First-principles data

NiNbB2 (space group Pnma) by DFT (r2SCAN) => unit-cell edge length a 5.997 Å, unit-cell parameter b 3.125 Å, unit-cell parameter c 8.159 Å
AlGaSeS (space group P-3m1) by r2SCAN+D3(BJ) => unit-cell edge length a 3.659 Å, unit-cell parameter c 15.98 Å
TaTiSi2 (space group R-3m) by DFT (r2SCAN) => unit-cell edge length a 3.604 Å, unit-cell parameter c 17.77 Å, mass per unit volume 7.103 g cm⁻³, mean NN distance 2.546 Å, shortest interatomic distance 2.538 Å
ZnRh5 (space group P4/mmm) by DFT (r2SCAN) => unit-cell edge length a 2.708 Å, unit-cell parameter c 11.16 Å, mass per unit volume 11.77 g cm⁻³, mean NN distance 2.663 Å, shortest interatomic distance 2.650 Å
AgCu2MnSe4 (space group I-42m), Pt substituting for Mn, 1 in 4 by DFT (r2SCAN) => unit-cell edge length a 5.653 Å, unit-cell parameter c 11.15 Å, average distance from the impurity site to the 4 nearest atoms 2.403 Å, atomic volume change ΔΩ/Ω_0 -0.050 %
AuMgSr2, (110) surface slab, about 8 Å thick (on the ordered crystal's own axes) by DFT (PBEsol) => unit-cell edge length a 5.380 Å, unit-cell parameter b 8.466 Å, mean NN distance 3.237 Å, z_max − z_min of the atomic positions 5.479 Å
Rh5Nb4As5 (space group I-4), selenium dopant on an arsenic site (8-fold site), 1 in 15 by DFT (r2SCAN) => unit-cell edge length a 9.330 Å, unit-cell parameter c 5.944 Å, average distance from the impurity site to the 8 nearest atoms 2.792 Å, atomic volume change ΔΩ/Ω_0 0.142 %
FeBa3N3 (space group P63/m) by DFT (PBEsol) => unit-cell edge length a 7.906 Å, unit-cell parameter c 5.528 Å
ScAu (space group Pm-3m), Y substituting for Sc, 1 in 16 by DFT (r2SCAN) => unit-cell edge length a 3.398 Å, average distance from the impurity site to the 8 nearest atoms 3.032 Å, atomic volume change ΔΩ/Ω_0 1.215 %
BaCu6As2 (space group P4/mmm), Ge substituting for As, 1 in 8 by DFT (r2SCAN) => unit-cell edge length a 4.159 Å, unit-cell parameter c 8.809 Å, average distance from the impurity site to the 5 nearest atoms 2.439 Å, atomic volume change ΔΩ/Ω_0 0.135 %
TlPbI3 (space group Cmcm), Sb substituting for Pb, 1 in 6 by DFT (r2SCAN) => unit-cell edge length a 4.637 Å, unit-cell parameter b 15.10 Å, unit-cell parameter c 12.14 Å, average distance from the impurity site to the 6 nearest atoms 3.152 Å, atomic volume change ΔΩ/Ω_0 0.101 %
body-centered cubic Au by DFT (r2SCAN) => unit-cell edge length a 3.275 Å
Al2CuPtTi2 (space group P-6m2), hafnium dopant on a titanium site, 1 in 16 by DFT (r2SCAN) (remark: doubtful: the cells may differ in a second way, such as a distortion that only some of them made, so their differences needn't come from the stated change) => unit-cell edge length a 4.288 Å, unit-cell parameter c 5.740 Å, average distance from the impurity site to the 14 nearest atoms 2.920 Å, atomic volume change ΔΩ/Ω_0 1.965 %
Al3B2P5 (space group Imm2) by DFT (r2SCAN) => unit-cell edge length a 3.570 Å, unit-cell parameter b 18.38 Å, unit-cell parameter c 5.072 Å, mass per unit volume 2.569 g cm⁻³, mean NN distance 2.122 Å, average bond length from B to its 4 closest atoms 2.060 Å
Hf2S2SeTe (space group P1), nitrogen dopant on a sulfur site (site 2 of 4), 1 in 8 by r2SCAN+D3(BJ) => unit-cell edge length a 3.669 Å, unit-cell parameter b 6.419 Å, unit-cell parameter c 12.92 Å, average distance from the impurity site to the 3 nearest atoms 2.067 Å, atomic volume change ΔΩ/Ω_0 -4.079 %
ZnCdMg2S4 (space group I-42m), antimony dopant on a cadmium site, 1 in 5 by hybrid DFT (HSE06) => unit-cell edge length a 5.771 Å, unit-cell parameter c 10.99 Å, average distance from the impurity site to the 4 nearest atoms 2.726 Å, atomic volume change ΔΩ/Ω_0 1.158 %
W2VSi6 (space group I4/mmm), manganese dopant on a vanadium site, 1 in 4 by DFT (r2SCAN) => unit-cell edge length a 3.177 Å, unit-cell parameter c 23.24 Å, average distance from the impurity site to the 10 nearest atoms 2.542 Å, atomic volume change ΔΩ/Ω_0 -0.811 %
rock-salt ScS (space group Fm-3m), B substituting for S, 6.25% B by DFT (r2SCAN) => unit-cell edge length a 5.200 Å, average distance from the impurity site to the 6 nearest atoms 2.397 Å, atomic volume change ΔΩ/Ω_0 -0.482 %
In4MnMgSe8 (space group R3m), bismuth dopant on a selenium site (next to 3 In and 1 Mg), 1 in 16 by DFT (r2SCAN) (remark: not the ground state) => unit-cell edge length a 8.037 Å, unit-cell parameter c 19.83 Å, average distance from the impurity site to the 4 nearest atoms 2.937 Å, atomic volume change ΔΩ/Ω_0 2.122 %
V2AlN (space group P63/mmc) by DFT (r2SCAN) => unit-cell edge length a 2.844 Å, unit-cell parameter c 13.13 Å, mass per unit volume 5.156 g cm⁻³, mean NN distance 2.171 Å, shortest interatomic distance 1.992 Å
cubic ZrMgF6, niobium dopant on a zirconium site, 1 in 4 by DFT (r2SCAN) => unit-cell edge length a 7.964 Å, average distance from the impurity site to the 6 nearest atoms 1.984 Å, atomic volume change ΔΩ/Ω_0 -0.612 %
GaTi2N MAX phase by DFT (r2SCAN) => unit-cell edge length a 2.997 Å, unit-cell parameter c 13.25 Å, mass per unit volume 5.781 g cm⁻³, mean NN distance 2.252 Å, shortest interatomic distance 2.080 Å; vs lab value: a = 3 Å (hexagonal), density = 5.75 g/cm³ (hexagonal, calculated from lattice parameters)
Ca2Pd4SnGe3 (space group C222), Zn substituting for Ge (4-fold site), 1 in 9 by DFT (r2SCAN) => unit-cell edge length a 6.038 Å, unit-cell parameter b 6.033 Å, unit-cell parameter c 10.69 Å, average distance from the impurity site to the 4 nearest atoms 2.708 Å, atomic volume change ΔΩ/Ω_0 -0.412 %
V2W2S7Se (space group P1), antimony dopant on a vanadium site (site 1 of 2), 1 in 4 by rVV10 => unit-cell edge length a 3.307 Å, unit-cell parameter b 5.723 Å, unit-cell parameter c 12.75 Å, average distance from the impurity site to the 6 nearest atoms 2.580 Å, atomic volume change ΔΩ/Ω_0 4.418 %